Computed values

| compound | symmetry | case | functional | hole eff. mass (directional harmonic avg.) [m0] | ΔE vs. the undeformed cell [meV/atom] | direction-averaged in-plane stress σip (positive for tension) [GPa] |
|---|---|---|---|---|---|---|
| tetragonal CsAuBr3 perovskite | I4/mmm | -1.6% biaxial strain in the (001) plane | DFT-r2SCAN | 0.157 | 2.764 | -0.773 |